First-principles data

We ran RPBE on rescaled r2SCAN geometries on a free-standing 1.1 nm thick (100) film of CoSi [P213] (20 atomic layers, both faces Co/Si-terminated and cut 0.87 Å above the next Co/Si layer, with 5.2 O atoms/nm² adsorbed in an ordered layer on the top face, 300 K, current along the more conductive in-plane <100> axis) (remark: not checked against measurements; another spin state competes) and found that its ballistic conductance divided by width (Gb/W) is 3.07 G₀/nm, its ballistic conductance per unit cross-sectional area is 0.213 ×10¹⁵ S/m², its ballistic G/A as a fraction of the bulk value is 2.83, its conductivity relative to bulk at the same constant relaxation time is 2.10 and its relative contribution of the majority spin channel to the total ballistic conductance is 59 %.

When the gas-phase ion-pair formation e⁻ + Rh(CO)2(NO) → Rh(CO)2⁻ + NO⁺ + e⁻ is calculated with CCSD(T)//ωB97X-D3(BJ) (remark: not checked against measurements; some of this molecule's thresholds have a large triples correction), the thermochemical threshold at 0 K is 9.07 eV.

When an unsupported nanowire of diameter 1.26 nm with its axis along [100], made of tungsten silicide (WSi₂) [I4/mmm, no. 139] (30 atoms/cell, cell formula W₁₀Si₂₀) is calculated with RPBE on rescaled r2SCAN geometries, the electronic density of states at the Fermi energy, N(EF) is 0.516 states/(eV atom).

When monoclinic (P21/c) HfO2 with Mg on 6.25% of the cation sites and compensating vacancies on 3.12% of the O sites (clamped to the polar phase's (111) plane at +2% biaxial strain, in its own lowest orientation, one quasi-random Hf30Mg2O62 cell) is calculated with DFT-PBEsol (remark: not checked against measurements), the mean static dielectric constant at fixed strain is 19.3, the clamped static out-of-plane κ for a long axis about 55° and a 2-fold axis about 55° to the film normal, the normal lying in the obtuse angle is 18.8, the mean high-frequency relative permittivity is 4.94, the lowest principal static dielectric constant at constant strain is 16.2, the intermediate principal component of the static permittivity tensor (clamped) is 19.5 and the largest principal static relative permittivity ε^S is 22.1.

When an O atom (bonded to 1 Ga and 2 Zn; 3.17 Å from the defect) at an O vacancy holding one H (charge -1; as H on metal; the missing O was bonded to 2 In and 1 Zn; nearest metals In at 2.1 Å, In at 2.1 Å, Zn at 2.2 Å, Zn at 2.7 Å and Zn at 3.6 Å) in amorphous InGaZnO4 of low density (4.75 g/cm³) is calculated with DFT-r2SCAN (remark: such values missed their lab check; a learned potential made the glass; metals trap two of the electrons, and in HSE06 such forms are almost never as stable as charge +1), the ¹⁷O quadrupole coupling C_Q (eQV_zz/h) is 4.40 MHz and the quadrupolar asymmetry parameter ηQ is 0.78.

We ran DFT-r2SCAN on a F interstitial defect in zinc blende boron monoarsenide (charge state +1) (remark: rough, as an atom is too loosely held to be harmonic; its structure depends on the supercell's size) and found that its on-site force constant of F along the softest direction is 1.2 eV/Å², its on-site force constant of F along the intermediate principal axis is 6.0 eV/Å² and its on-site force constant of F along the stiffest direction is 30.4 eV/Å².

We ran HSE06 ΔSCF on r2SCAN geometries on Pt at the Hf position in hafnium zirconate (HfZrO₄) [Pc, no. 7] (polar orthorhombic phase, Hf and Zr in alternate (001) planes, charge 0, atom: O with 1 Hf at 2.01 Å and 2 Zr at 2.02 to 2.13 Å, 2.9 Å from the defect) (remark: such values missed their lab check) and found that its O 1s binding energy shift with respect to the corresponding site in the pristine bulk is -0.63 eV and its O 1s core-level binding energy shift relative to the average over O sites in the perfect crystal is -0.39 eV.

We ran HISS on interstitial-type O defect near the boundary of non-crystalline Al₂O₃ on non-crystalline InGaZn₄O₇ (amorphous Al₂O₃ layer, 5.4 Å away from interface 2, bonded to 1 oxygen when the charge is +2 and to 4 aluminum when it is -2, Fermi level at the top of the valence band of amorphous InGaZn₄O₇, with respect to O₂ molecules) (remark: one site in one model; not converged with the cell's size; its depth differs with its charge; not checked against measurements) and found that its formation energy for a defect charge of -2 is 5.69 eV.

We ran harmonic transition-state theory on r2SCAN+rVV10//rev-vdW-DF2 on WOF₄* + Al* -> WOF₃* + AlF* on W (110) (remark: the same calculation in rev-vdW-DF2 missed its lab check on barriers; the path may rise further; only an estimate, as no saddle converged) and found that its log10 of the forward rate constant in site⁻¹ s⁻¹ at 200 °C and unit coverages is 12.6, its log10 of the forward rate constant in site⁻¹ s⁻¹ at 300 °C and unit coverages is 12.6, its log10 of the forward rate constant in site⁻¹ s⁻¹ at 400 °C and unit coverages is 12.7 and its log10 of the reverse reaction rate per site in s⁻¹ at unit coverages and 300 °C is -1.9.

When the reaction Ru(C6H6)(chd)* → Ru(cyclo[CCHCHCHCHCH])(chd)* + H* on Ru(0001) precovered with 3.8 CO per nm² (1.59 nm² cell, chd: 1,3-cyclohexadiene) is calculated with r2SCAN+rVV10//rev-vdW-DF2 (remark: the same calculation in rev-vdW-DF2 missed its lab check on clean surfaces' barriers; the clean surface's cell may differ in width), the ΔEa,app (covered − clean), with gas-phase reference states is 0.01 eV.

We ran r2SCAN+rVV10 on the reaction SiH4(g) + Cl* → H* + SiH3Cl(g) (exchange with a surface group; the two bonds swap partners) at a surface Ge atom on Ge(111)-Cl surface (1.25 nm² slab cell) and found that its transition-state interatomic distance of the H–Ge bond made in the reaction is 1.74 Å, its transition-state interatomic distance of the Si–Cl bond made in the reaction is 2.36 Å, its TS bond length of the H–Si bond that is cleaved is 1.79 Å, its TS bond length of the Ge–Cl bond that is cleaved is 2.48 Å and its lower bound on the imaginary vibrational wavenumber of the transition state is 420 cm⁻¹.

When interstitial C in monoclinic HfO2 [P21/c] (charge +2, C1 symmetry, local vibrational mode: the highest of 3) is calculated with RPBE at r2SCAN's lattice (remark: its lab check passed, but had no case like this), the harmonic frequency ω is 1246 cm⁻¹.

When SiH₃Cl* on Ni/Si-terminated NiSi(111) with Si* preadsorbed at 2.6 nm⁻² (simulation cell of 1.16 nm² in the surface plane) is calculated with RPBE//rev-vdW-DF2 (remark: the same calculation in rev-vdW-DF2 missed its lab check on clean surfaces), the E_ads (negative if bound) is 0.16 eV and the weakening of adsorption relative to the clean surface (positive if weaker) is -0.02 eV.

When a surface O atom (bonded to 4 Y; 1.8 Å below the surface's top heavy atom; one of 12 alike) of hydroxylated bixbyite Y₂O₃(111) surface with 3.1 bridging OH groups per nm² is calculated with PBEsol ΔSCF on r2SCAN+rVV10 geometries (remark: its lab check passed, but had no case like this), the O 1s binding energy (referenced to the vacuum level, calibrated to one measured line) is 533.05 eV and the binding energy offset of the oxygen 1s photoemission peak from the substrate's own peak is -0.10 eV.

When an isolated pair of neutral Co and Zr atoms (lowest electronic state found, head-on collision, by centre-of-mass energy) is calculated with scalar-relativistic r2SCAN (remark: not checked against measurements), the classical turning point at 300 eV is 0.795 Å, the classical turning point at 1000 eV is 0.595 Å and the classical turning point at 3000 eV is 0.4143 Å.

We ran r2SCAN+rVV10 on a full inhibitor layer of trimethoxy(propyl)silane (bound by Si(nPr)(OMe)3 + H* → SiC5H13O2* + CH4O) on hydroxylated monoclinic ZrO₂(1̄11) with 4.5 bridging OH nm⁻² (1.33 nm² surface unit cell, packing density 2.3 molecules/nm²) (remark: sensitive to the site) and found that its widest opening diameter with the most weakly bound molecule removed is 5.6 Å, its vdW surface coverage fraction is 0.91, its largest pinhole diameter is 1.0 Å and its mean molecular height above the surface, measured to the topmost atom is 5.3 Å.

When Ti at the Zn position in sphalerite zinc telluride is calculated with r2SCAN+rVV10 with HSE06 band edges (remark: spin-orbit coupling matters here, and is left out; less sure for a partly filled d or f shell; this method missed its lab check), the (1+/0) charge transition level above the VBM is 0.79 eV and the (1+/0) charge transition level below the CBM is 1.53 eV.

When an O atom (bonded to 2 In, 1 Ga and 1 Zn; 2.85 Å from the defect) at an O vacancy holding one H (charge +1; as H on metal; the missing O was bonded to 3 In and 1 Ga; nearest metals Ga at 1.8 Å, In at 2.2 Å, In at 2.3 Å, In at 2.3 Å and In at 3.4 Å) in amorphous In-Ga-Zn oxide (In:Ga:Zn = 5:1:3) is calculated with HSE06 on r2SCAN geometries (remark: such values missed their lab check; a learned potential made the glass), the ¹⁷O quadrupole coupling C_Q (eQV_zz/h) is 2.79 MHz.

We ran DFT-r2SCAN on an additional rhodium atom in the amorphous WN matrix (inserted into the largest voids, then relaxed, average over sites) (remark: a learned potential made the glass) and found that its Bader charge of Rh at the saddle point of the lowest-barrier hop is -0.06 e, its Bader volume of Rh at the saddle point of the lowest-barrier hop is 16.1 Å³, its magnetic moment on Rh at the transition state for the lowest-energy-barrier hop is 0.0 μB and its first-neighbor distance of Rh at the saddle of the hop with the lowest activation energy is 2.05 Å.

We ran DD-RSH-CAM on F at the P position in zinc blende boron monophosphide and found that its highest stable charge state is 1 e and its lower end of the stable charge-state range is -1 e.

When the reaction GeCl4(g) → GeCl3* + Cl* (dissociative adsorption) at two neighbouring top atoms (bare Si and bare Si) on otherwise H-covered Si(111) (1.15 nm² cell) is calculated with r2SCAN+rVV10, the transition-state interatomic distance of the Ge–Si bond made in the reaction is 4.15 Å, the transition-state interatomic distance of the Cl–Si bond made in the reaction is 2.63 Å, the TS bond length of the Ge–Cl bond that is cleaved is 2.27 Å and the lower bound on the imaginary vibrational wavenumber of the transition state is 148 cm⁻¹.

When an ordered monolayer of the thiol C11H24OS (R-SH → RS* + ½ H2, R = 11-hydroxyundecyl) on bare TiN(100) (3.2 molecules per nm², 2 per cell) is calculated with r2SCAN+rVV10 on rev-vdW-DF2 geometries (remark: this kind of calculation missed its lab check; such changes were mostly too negative), the work-function modification Δϕ due to the coating is 1.18 eV.

When a C atom (in C2H5O; bonded to 2 H, O and C) of reacted SiMe3(OEt) (split into C3H9Si (on O) and C2H5O (on Mo)) on (110) surface of molybdenum with a 2×1 superstructure of oxygen in threefold hollows at half-monolayer coverage (coverage 0.89 × 10¹⁴ cm⁻²) is calculated with PBEsol ΔSCF on r2SCAN+rVV10 geometries (remark: its lab check passed, but had no case like this; other products may be lower), the C 1s BE (vs. EF, one-point calibration to experiment) is 286.17 eV.

When a surface Ir atom (bonded to 9 Ir, and to 2 Si of the adsorbate; 0.1 Å above the adsorbate-free surface's top heavy atom) beside reacted Si2H6 (split into H2Si2 (on Ir) and 4 × H (on Ir)) on bare Ir(111) (coverage 0.98 per nm²) is calculated with PBEsol ΔSCF on r2SCAN+rVV10 geometries (remark: its lab check passed, but had no case like this; other products may be lower), the Ir 4f7/2 BE (vs. EF, one-point calibration to experiment) is 60.63 eV and the binding energy offset of the iridium 4f7/2 photoemission peak from the substrate's own peak is -0.18 eV.

We ran HSE06-D3(BJ) on r2SCAN+rVV10 geometries on a 180°-twisted (antiparallel) PtSe₂ bilayer whose stacking slides from AbC AcB to AbC BaC (biaxial strain of +4%, stacking sequence read from the bottom up, capital letters denote anions) (remark: not checked against measurements) and found that its change in the electrostatic potential step (top vacuum minus bottom vacuum) is -181.1 mV and its half the magnitude of the change in 2D out-of-plane polarization on switching is 0.802 pC/m.

We ran r2SCAN+rVV10 on rescaled rev-vdW-DF2 geometries on one hafnium atom incorporated on the nickel sublattice of NiAl at 4.2 Å below the Al/Ni-terminated (110) face (remark: the same calculation in rev-vdW-DF2 missed its lab check on pure metals) and found that its Hf_Ni defect formation energy (μ_Hf from solid Hf, μ_Ni from ferromagnetic bulk Ni) is 2.71 eV.

When an O atom (of a hydroxyl; neighbours Zn at 1.94 Å (which has 4 O), Zn at 2.03 Å (5 O), Zn at 2.07 Å (4 O); H at 1.020 Å; 1.02 Å from the defect) at interstitial H (charge +1; as a hydroxyl; nearest metals Zn at 2.2 Å, Zn at 2.4 Å, Zn at 2.4 Å, Ga at 2.6 Å and Zn at 2.8 Å) in amorphous In-Ga-Zn oxide (In:Ga:Zn = 1:3:6) (1 eV broadening, energy scale calibrated to ZnO's measured peak) is calculated with r2SCAN with a full core hole (remark: such values missed their lab check; a learned potential made the glass; includes a lasting rearrangement of the glass), the leading-edge position of the O K-edge XAS at σ_abs = 0.25 Mb is 533.83 eV, the center of mass of the O K-edge XAS spectrum between 528 and 548 eV is 539.62 eV and the energy of the sole O K-edge XANES peak is 539.2 eV.

We ran r2SCAN on r2SCAN+rVV10 geometries on intact adsorbed AlEt3 on hydroxylated α-Al₂O₃ (0001) facet with bridge-bonded OH at a surface concentration of 15.3/nm² (coverage 0.73 × 10¹⁴ cm⁻²) and found that its E_vac(with adsorbate) − E_vac(without adsorbate) is 0.77 eV.

When one Ne atom in organosilicate glass (SiCOH) with CH2 as a quarter of its bridges (modelled as Si32C16O48H32) is calculated with r2SCAN+rVV10 (remark: not checked against measurements; the glass is a bond-switching model), the solution energy E_sol at the lowest-energy site (gas-phase reference, negative = bound, median over 5 simulation cells) is -0.14 eV and the incorporation energy with zero-point correction at the most stable site (from the free gas, negative if exothermic, median over 5 cells) is -0.13 eV.

When the reaction CHCCHCO* → CHCCH* + CO* on Rh(111) is calculated with harmonic transition-state theory on optB88-vdW//rev-vdW-DF2 (remark: the same calculation in rev-vdW-DF2 missed its lab check on barriers), the log10 kf(200 °C) in s⁻¹ is 6.7, the log10 kf(300 °C) in s⁻¹ is 8.0, the log10 kf(400 °C) in s⁻¹ is 8.9, the log10 of the reverse reaction rate per site in s⁻¹ at unit coverages and 300 °C is 0.4 and the reactive sticking coefficient at 300 °C (log10) is 0.0.

We ran ωB97X-D3(BJ) on gaseous EtCHO⁺ (doublet, cation of: propanal) and found that its minimum bond length d_min(C–H) is 1.090 Å, its longest C-H bond is 1.116 Å, its shortest carbon–carbon bond length is 1.514 Å, its greatest internuclear distance between two C atoms bonded to each other is 1.538 Å and its r(C–O) is 1.189 Å.

When the reaction Sn (adatom) + Ge (top layer) → Sn (top layer) + Ge (adatom) (an adatom's exchange into the top layer) on clean 2×1 Si(001) with all top-layer sites occupied by germanium (2.36 nm² slab cell) is calculated with RPBE//r2SCAN+rVV10 (remark: not checked against measurements; a spin crossing wasn't calculated; its electronic state is in doubt), the reaction barrier is 0.96 eV and the reverse reaction barrier measured from an intermediate is 0.70 eV.